V2Ag2C [R-3m]; PET-OMat-S (machine-learned potential); elastic constant C44 38.71 GPa; Poisson's ratio (Hill average) 0.309; longitudinal speed of sound in a polycrystal 4.870 km/s; transverse speed of sound in a polycrystal 2.558 km/s; elastic Debye temperature 354.8 K